Calculated properties

(101) surface of α-cristobalite SiO2 with a single-silanol density of 4.9 nm⁻², C atom (bonded to 3 H and Ga; one of 3 alike) of intact adsorbed GaMe3, coverage 0.61 per nm² / r2SCAN on r2SCAN+rVV10 geometries / Bader charge of C (ground state) -0.40 e / Bader charge of C (with the core hole, counting its charge) -1.21 e / adsorbate's gain of Bader electrons with the core hole (which overstates the charge transfer) 0.07 / range of the initial-state C 1s shifts over the like atoms (highest less lowest) 0.20 eV
dimerized (100) surface of Si0.5Ge0.5 with (2×1) periodicity and one hydrogen atom adsorbed on each dimer atom, C atom (in C12H15Ru; bonded to H and 2 C; one of 3 alike) of reacted (benzene)(1,3-cyclohexadiene)ruthenium (turned into C12H15Ru (with H from the slab, on Si)), coverage 0.82 per nm² / r2SCAN on r2SCAN+rVV10 geometries (remark: one random arrangement of the alloy; other products may be lower) / Bader charge of C (ground state) -0.10 e / range of the initial-state C 1s shifts over the like atoms (highest less lowest) 0.42 eV
clean TiN(100) surface, C atom (bonded to 3 H and O) of intact adsorbed SiMe3(OMe), coverage 0.86 per nm² / r2SCAN on r2SCAN+rVV10 geometries (remark: the hole is probably overscreened in this small cell) / Bader charge of C (with the core hole, counting its charge) -0.71 e / adsorbate's gain of Bader electrons with the core hole (which overstates the charge transfer) 0.62
gaseous bis(cyclopentadienyl)iron (FeCp2), C atom (bonded to H, 2 C and Fe; one of 10 alike), isolated molecule / r2SCAN on r2SCAN+rVV10 geometries / Bader charge of C (ground state) -0.18 e / Bader charge of C (with the core hole, counting its charge) -1.24 e
O-precovered Ru(0001) (0.25 ML, hcp sites, 2×2), C atom (in C6H14NSi; bonded to 3 H and C; one of 4 alike) of reacted SiH3(NiPr2) (split into C6H14NSi (on O and Ru) and 3 × H (on Ru)), coverage 0.99 per nm² / r2SCAN on r2SCAN+rVV10 geometries (remark: other products may be lower) / Bader charge of C (ground state) 0.03 e / range of the initial-state C 1s shifts over the like atoms (highest less lowest) 0.21 eV
zinc blende BN, C(B), charge +1, atom: C with 4 N at 1.51 Å, part of the defect / r2SCAN / Bader charge of C (ground state) 1.17 e
Si(100)-(2×1), with one NH2 and one H on each dimer, and every NH2 on the same side of the row, C atom (in C5H8O2; bonded to 2 C and O) of reacted acetylacetone (enol) (inserted into a surface Si-Si bond), coverage 0.85 per nm² / r2SCAN on r2SCAN+rVV10 geometries (remark: other products may be lower) / Bader charge of C (ground state) 0.37 e / Bader charge of C (with the core hole, counting its charge) -0.62 e / adsorbate's gain of Bader electrons with the core hole (which overstates the charge transfer) 0.23
adsorbate-free Ge(100) with buckled Ge-Ge dimers in a p(2×2) arrangement, C atom (in C2H5Zn; bonded to 2 H, C and Zn) of reacted ZnEt2 (split into C2H5Zn (on Ge) and C2H5 (on Ge)), coverage 0.78 per nm² / r2SCAN on r2SCAN+rVV10 geometries (remark: other products may be lower) / Bader charge of C (ground state) -0.32 e / Bader charge of C (with the core hole, counting its charge) -1.13 e / adsorbate's gain of Bader electrons with the core hole (which overstates the charge transfer) 0.40
OH-terminated amorphous InGaZnO4 (6.9 OH nm⁻²), C atom (in C2H5Zn; bonded to 3 H and C) of the adsorbed product of the step O-H* + ZnEt2 → O-ZnEt* + C2H6, coverage 0.86 per nm² / r2SCAN on r2SCAN+rVV10 geometries (remark: one small patch, and a learned potential made the glass; the surface is metastable, as it has a lower form; the product may have lower forms) / Bader charge of C (ground state) -0.01 e / Bader charge of C (with the core hole, counting its charge) -1.08 e / adsorbate's gain of Bader electrons with the core hole (which overstates the charge transfer) 0.12
clean TaC(100) surface, surface C atom (bonded to 6 Ta; 2.2 Å below the surface's top heavy atom; one of 13 alike) / r2SCAN on r2SCAN+rVV10 geometries / Bader charge of C (ground state) -1.91 e / Bader charge of C (with the core hole, counting its charge) -1.86 e
4H-SiC (P63mc), B on C's site next to O on C's site, 4H polytype, charge +1, on the C site with 4 Si at 1.89 Å and the C site with 4 Si at 1.88 to 1.90 Å / r2SCAN / Bader charge of C (one atom 3.8 Å from the defect's centre) -2.73 e / Bader charge of C (mean over 2 atoms 4.0 Å from the defect's centre) -2.73 e / Bader charge of C (mean over 2 atoms 4.4 Å from the defect's centre) -2.73 e
gaseous aniline, C atom (bonded to H and 2 C; C-C 1.39 Å; the higher in binding energy of 2 such; one of 2 alike), isolated molecule / r2SCAN on r2SCAN+rVV10 geometries / Bader charge of C (ground state) 0.06 e / Bader charge of C (with the core hole, counting its charge) -1.23 e
bare m-HfO2(001) surface, C atom (in CH3; bonded to 3 H, and to Hf of the surface) of reacted AlMe3 (split into C2H6Al (on Hf and O) and CH3 (on Hf)), coverage 0.95 per nm² / r2SCAN on r2SCAN+rVV10 geometries (remark: the surface is metastable, as it has a lower form; other products may be lower) / Bader charge of C (ground state) -0.48 e / Bader charge of C (with the core hole, counting its charge) -1.28 e / adsorbate's gain of Bader electrons with the core hole (which overstates the charge transfer) 0.26
amorphous Si3N4 with 4.3 NH2 and 4.3 NH per nm², C atom (in C6O6W; bonded to O and W; 1.7 Å above the adsorbate-free surface's top heavy atom; one of 4 alike) of reacted W(CO)6 (inserted into a surface Si-N bond), coverage 0.86 per nm² / r2SCAN on r2SCAN+rVV10 geometries (remark: one small patch, and a learned potential made the glass; the surface is metastable, as it has a lower form; other products may be lower) / Bader charge of C (ground state) 0.82 e / Bader charge of C (with the core hole, counting its charge) 0.26 e / adsorbate's gain of Bader electrons with the core hole (which overstates the charge transfer) 0.14 / range of the initial-state C 1s shifts over the like atoms (highest less lowest) 0.08 eV
clean GaN(10-10) surface, C atom (in C2H3O2; bonded to 2 O and C) of reacted acetic acid (split into C2H3O2 (on Ga) and H (on N)), coverage 1.01 per nm² / r2SCAN on r2SCAN+rVV10 geometries (remark: other products may be lower) / Bader charge of C (ground state) 1.64 e
clean C54-TiSi2(001), C atom (bonded to 2 H, C and S) of intact adsorbed BuSH, coverage 0.64 per nm² / r2SCAN on r2SCAN+rVV10 geometries (remark: the thin slab distorts; the surface is metastable, as it has a lower form) / Bader charge of C (ground state) -0.10 e / Bader charge of C (with the core hole, counting its charge) -1.08 e / adsorbate's gain of Bader electrons with the core hole (which overstates the charge transfer) 0.65
bare Rh(111), C atom (bonded to H, C and S, and to Rh of the surface; one of 2 alike) of intact adsorbed thiophene, coverage 1.01 per nm² / r2SCAN on r2SCAN+rVV10 geometries (remark: at best metastable, as a reacted form is lower) / Bader charge of C (ground state) -0.21 e / Bader charge of C (with the core hole, counting its charge) -1.14 e / adsorbate's gain of Bader electrons with the core hole (which overstates the charge transfer) 0.88
gaseous tricarbonyl(1,3-cyclohexadiene)ruthenium (Ru(chd)(CO)3), C atom (bonded to H, 2 C and Ru; C-C 1.43 to 1.51 Å, C-Ru 2.22 Å; one of 2 alike), isolated molecule / r2SCAN on r2SCAN+rVV10 geometries / Bader charge of C (ground state) -0.10 e / Bader charge of C (with the core hole, counting its charge) -1.14 e
clean CoSi2(111) surface with Si–Co–Si trilayer termination, C atom (in C8H21N2Si; bonded to N and 3 C; C-N 1.48 Å, C-C 1.52 to 1.53 Å) of reacted SiH2(NHtBu)2 (split into C8H21N2Si (on Co and Si) and H (on Co and Si)), coverage 0.91 per nm² / r2SCAN on r2SCAN+rVV10 geometries (remark: other products may be lower) / Bader charge of C (ground state) 0.43 e
clean Co(0001), C atom (in C2H5S; bonded to 3 H and C) of the adsorbed product of the step EtSH → SEt* + H* (EtSH dissociates at a bond to H), coverage 1.19 per nm² / r2SCAN on r2SCAN+rVV10 geometries (remark: the product may have lower forms) / Bader charge of C (ground state) -0.03 e
clean NiAl(110) surface, C atom (bonded to 3 H and C; one of 2 alike) of intact adsorbed AlMe2(OiPr), coverage 1.08 per nm² / r2SCAN on r2SCAN+rVV10 geometries / Bader charge of C (ground state) 0.04 e / Bader charge of C (with the core hole, counting its charge) -1.11 e / adsorbate's gain of Bader electrons with the core hole (which overstates the charge transfer) 0.33 / range of the initial-state C 1s shifts over the like atoms (highest less lowest) 0.14 eV
OH-terminated amorphous Al2O3 (7.2 OH nm⁻²), C atom (bonded to 3 H and N; C-N 1.48 Å; one of 7 alike) of intact adsorbed Mo(NMe2)4, coverage 0.90 per nm² / r2SCAN on r2SCAN+rVV10 geometries (remark: one small patch, and a learned potential made the glass; the surface is metastable, as it has a lower form; at best metastable, as a reacted form is lower) / Bader charge of C (ground state) 0.28 e / Bader charge of C (with the core hole, counting its charge) -0.81 e / adsorbate's gain of Bader electrons with the core hole (which overstates the charge transfer) 0.08 / range of the initial-state C 1s shifts over the like atoms (highest less lowest) 0.44 eV
bare Mo(110), C atom (in C8H24N4Ta; bonded to 3 H and N; one of 8 alike) of reacted Ta(NMe2)5 (split into C8H24N4Ta (on Mo) and C2H6N (on Mo)), coverage 0.89 per nm² / r2SCAN on r2SCAN+rVV10 geometries (remark: other products may be lower) / Bader charge of C (ground state) 0.44 e / range of the initial-state C 1s shifts over the like atoms (highest less lowest) 1.14 eV
bare (010) surface of NiSi (space group Pnma, b < a and b < c), C atom (bonded to H, N and C) of intact adsorbed pyridine, coverage 0.89 per nm² / r2SCAN on r2SCAN+rVV10 geometries (remark: the thin slab distorts; the surface is metastable, as it has a lower form) / Bader charge of C (ground state) 0.42 e / Bader charge of C (with the core hole, counting its charge) -0.76 e / adsorbate's gain of Bader electrons with the core hole (which overstates the charge transfer) 0.91
Al3Ni2 (#164), one C atom captured by the Al monovacancy, the lowest of the inequivalent Al sites, C next to 4 Ni and 1 Al / r2SCAN / Bader charge of C -0.82 e / Bader volume of C 11.4 Å³
gaseous tris(N,N'-diisopropylformamidinato)yttrium (Y(iPr-fmd)3), C atom (bonded to H, N and 2 C; one of 6 alike), isolated molecule / r2SCAN on r2SCAN+rVV10 geometries / Bader charge of C (ground state) 0.45 e / Bader charge of C (with the core hole, counting its charge) -0.70 e
clean RuAl(110) surface, C atom (in C8H12Pt; bonded to H and 2 C, and to Ru of the surface; C-C 1.46 to 1.47 Å, C-surface Ru 2.16 Å) of reacted Pt(MeCp)Me3 (split into C8H12Pt (on Al and Ru), CH3 (on Al and Ru) and H (on Ru)), coverage 1.00 per nm² / r2SCAN on r2SCAN+rVV10 geometries (remark: other products may be lower) / Bader charge of C (ground state) -0.30 e / Bader charge of C (with the core hole, counting its charge) -1.15 e / adsorbate's gain of Bader electrons with the core hole (which overstates the charge transfer) 0.88
(2×2)-O_fcc/Ir(111) at θ_O = 0.25, C atom (bonded to 3 H and N; C-N 1.45 Å; one of 2 alike) of intact adsorbed Ta(NMe2)5, coverage 0.98 per nm² / r2SCAN on r2SCAN+rVV10 geometries (remark: at best metastable, as a reacted form is lower) / Bader charge of C (ground state) 0.35 e / Bader charge of C (with the core hole, counting its charge) -0.78 e / adsorbate's gain of Bader electrons with the core hole (which overstates the charge transfer) 0.46
bare GaAs(110), C atom (bonded to 3 H and C) of intact adsorbed EtOH, coverage 0.74 per nm² / r2SCAN on r2SCAN+rVV10 geometries / Bader charge of C (ground state) -0.01 e / Bader charge of C (with the core hole, counting its charge) -1.12 e / adsorbate's gain of Bader electrons with the core hole (which overstates the charge transfer) 0.13
clean W(110), C atom (in C6H15O3Si; bonded to 3 H and C; one of 3 alike) of reacted Si(OEt)4 (split into C6H15O3Si (on W) and C2H5O (on W)), coverage 0.88 per nm² / r2SCAN on r2SCAN+rVV10 geometries (remark: other products may be lower) / Bader charge of C (ground state) -0.02 e / Bader charge of C (with the core hole, counting its charge) -1.12 e / adsorbate's gain of Bader electrons with the core hole (which overstates the charge transfer) 0.48 / range of the initial-state C 1s shifts over the like atoms (highest less lowest) 0.31 eV
InN (P63mc), C on In's site at the inversion domain boundary of the type IDB* on (10-10), charge +1 / r2SCAN / Bader charge of C (on the site nearest the fault plane) 1.19 e / distance from C to its nearest atom (on the site nearest the fault plane) 1.409 Å / Bader charge of C (far from the fault) 1.22 e / distance from C to its nearest atom (far from the fault) 1.398 Å